## 2H-aluminum nitride, N-N pair (N_i–N_i), q = +1, point group C1
RPBE at r²SCAN's lattice results
⟨d(N–N)⟩ over 2 neighbours, second of the defect's two N: 1.386 angstrom
mean distance from N to 2 N neighbours for one of the defect's two N: 1.389 angstrom